First-principles data

BiGa5Ag (No. 123) / DFT (r2SCAN) / distance between the nearest silver and gallium atoms 2.89 angstrom / Ga–Ga nearest-neighbor distance 2.89 angstrom / distance between the nearest gallium and bismuth atoms 3.06 angstrom
Ru2NiScC (No. 123) / DFT (r2SCAN) / imaginary part of the interband dielectric function at 0.5 eV 22 / imaginary part of the interband dielectric function at 0.75 eV 18 / imaginary part of the interband dielectric function at 1 eV 25 / imaginary part of the interband dielectric function at 1.25 eV 30 / imaginary part of the interband dielectric function at 1.5 eV 29 / imaginary part of the interband dielectric function at 2 eV 21
CaSeO4 (P6422) / DFT (r2SCAN) / calculated energy gap 4.72 eV
Sn3Ti12Zr (No. 47) / DFT (r2SCAN) / zirconium 4d density of states at the Fermi energy per eV per zirconium atom 0.82 / titanium 3d density of states at the Fermi energy per eV per titanium atom 1.06 / tin 5s density of states at the Fermi energy per eV per tin atom 0.019 / tin 5p density of states at the Fermi energy per eV per tin atom 0.14
RhRuTa2 (No. 139) / DFT (r2SCAN) / Ta 5d orbital occupancy per atom 3.8 / mean energy of the filled tantalum 5d states measured from the Fermi level -2.90 eV / Ru 4d orbital occupancy per atom 7.3 / mean energy of the filled ruthenium 4d states measured from the Fermi level -2.90 eV / Rh 4d orbital occupancy per atom 8.2 / mean energy of the filled rhodium 4d states measured from the Fermi level -3.34 eV
Zn2Y5Sb (No. 140) / DFT (r2SCAN) / number of interstitial electrons per formula unit 0.27
La5P4Te (No. 71) / r2SCAN+rVV10 / density of states at the Fermi level with spin-orbit coupling 0.23 per eV per atom
Ga3Ru (No. 136) / DFT (r2SCAN) / n-type DOS effective mass 1.3 m_0 / conduction band effective density of states Nc at 300 K 3.5e+19 cm^-3 / spacing of the two lowest CBs 0.00 eV / hole mass 0.34 m_0 / hole DOS mass mdh 0.92 m_0 / VB effective density of states at 300 K 2.2e+19 cm^-3
LaPuN3 (P-1) / DFT (r2SCAN) / formation energy -1.31 eV atom⁻¹
CuBaP2 (No. 10) / DFT (r2SCAN) / ⟨V_Bader⟩(Ba) 26.1 Å^3 / ⟨V_Bader⟩(Cu) 15.6 Å^3 / ⟨V_Bader⟩(P) 26.1 Å^3
VCrO5 (No. 62) / r2SCAN+U / me*[100] 2.1 m_0 / me*[010] 5.6 m_0 / electron effective mass along c 9.8 m_0
ordered Rh2ZnSn0.5Ge0.5 (No. 123) / DFT (r2SCAN) / ωp 5.04 eV / square root of the mean-square Fermi velocity 6.64 ×10⁵ m/s / resistivity–mean free path product (ρλ) 14.0 ×10⁻¹⁶ Ω m² / lowest free-carrier plasma energy 4.66 eV / largest principal plasma frequency 5.73 eV / figure of merit ρλ along the optimal transport axis 10.1 ×10⁻¹⁶ Ω m²
CoBiSbO6 (No. 102) / r2SCAN+U / size of the spin moment per cobalt atom with spin-orbit interaction included 2.62 μ_B
ZrScSeS (No. 160) / DFT (r2SCAN) / imaginary part of the interband dielectric function at 0.5 eV 43 / imaginary part of the interband dielectric function at 0.75 eV 29 / imaginary part of the interband dielectric function at 1 eV 24 / imaginary part of the interband dielectric function at 1.25 eV 23 / imaginary part of the interband dielectric function at 1.5 eV 20 / imaginary part of the interband dielectric function at 2 eV 17
NaPb2BiCl8 (P2/m) / r2SCAN+rVV10 / energy above the convex hull 46 meV/atom / atomisation energy per atom 3.15 eV atom⁻¹ / density ρ 4.31 g/cm3 / DFT+SOC formation energy -1.365 eV atom⁻¹
Be2Nb (No. 227) / DFT (r2SCAN) / absorption cross section per particle volume (C_abs/V) for a small sphere immersed in water, 400 to 700 nm 14 μm²/μm³ / absorption cross section per particle volume (C_abs/V) for a small sphere immersed in water, 700 to 1350 nm 3.9 μm²/μm³
La2Ir4Ga3Sn (P-4m2) / DFT (r2SCAN) / ωp 3.73 eV / square root of the mean-square Fermi velocity 4.54 ×10⁵ m/s / resistivity–mean free path product (ρλ) 17.5 ×10⁻¹⁶ Ω m² / lowest free-carrier plasma energy 2.87 eV / largest principal plasma frequency 4.10 eV / figure of merit ρλ along the optimal transport axis 14.5 ×10⁻¹⁶ Ω m²
ordered Zr0.8Ti0.2 (No. 72) / DFT (r2SCAN) / Zr 4d orbital occupancy per atom 3.1 / mean energy of the filled zirconium 4d states measured from the Fermi level -1.30 eV / Ti 3d orbital occupancy per atom 2.9 / mean energy of the filled titanium 3d states measured from the Fermi level -1.15 eV
Zn3Ag2Eu (No. 191) / DFT (r2SCAN) / net spin moment 1.21 μB per atom
NbSe5 (No. 63) / r2SCAN+rVV10 / avg. Im ε_inter for λ from 800 to 2500 nm 20
ordered Mg2.5Zn0.5Au (No. 55) / DFT (r2SCAN) / Au 5d orbital occupancy per atom 9.8 / mean energy of the filled gold 5d states measured from the Fermi level -5.09 eV / Zn 3d orbital occupancy per atom 10 / mean energy of the filled zinc 3d states measured from the Fermi level -7.70 eV
FeMnTa6 (No. 139) / DFT (r2SCAN) / net spin moment 0.00 μB per atom
Sc3Fe8Zn (R3m) / DFT (r2SCAN) / net spin moment 1.34 μB per atom
chromium monogermanide (CrGe) (No. 198) / DFT (r2SCAN) / Fermi-level density of states 0.36 per eV per atom
Rh2Mg3Ca2 (No. 12) / DFT (r2SCAN) / unscreened Drude plasma energy 4.46 eV / minimum unscreened plasma energy over polarizations 3.88 eV / lowest volume plasmon energy Ep 6.91 eV / plasmonic figure of merit −ε′/ε″ at 633 nm 0.59 / percentage of solar radiation absorbed by an opaque slab 36 % / visible light transmission (VLT) through a 10 nm film 37 %
RaMn3P3O12 (No. 74) / r2SCAN+U / net spin magnetic moment including spin–orbit interaction 14.00 μB per formula unit
MnSn2SbSe5 (Cmc21) / r2SCAN+rVV10 / electron effective mass along c 0.32 m_0 / me*[010] 0.58 m_0 / me*[100] 0.67 m_0
Co2Mn5Cr (No. 139) / DFT (r2SCAN) / chromium 3d density of states at the Fermi energy per eV per chromium atom 0.18 / manganese 3d density of states at the Fermi energy per eV per manganese atom 0.34 / cobalt 3d density of states at the Fermi energy per eV per cobalt atom 0.11
Mn5Li5O12 (No. 12) / r2SCAN+U / me* 3.20 m_0
Ba2P2Se6 (R-3) / r2SCAN+rVV10 / ⟨V_Bader⟩(Ba) 29.0 Å^3 / ⟨V_Bader⟩(P) 14.1 Å^3 / ⟨V_Bader⟩(Se) 32.7 Å^3
ordered SrTa0.5Nb0.5O3 (No. 225) / DFT (r2SCAN) / ⟨V_Bader⟩(Sr) 16.6 Å^3 / ⟨V_Bader⟩(Ta) 9.5 Å^3 / ⟨V_Bader⟩(Nb) 10.1 Å^3 / ⟨V_Bader⟩(O) 13.1 Å^3
FeSn2V3P6O24 (No. 1) / r2SCAN+U / electric field gradient (EFG) Vzz at iron nuclei 1.82 ×10²¹ V/m² / quadrupole asymmetry parameter for iron 0.26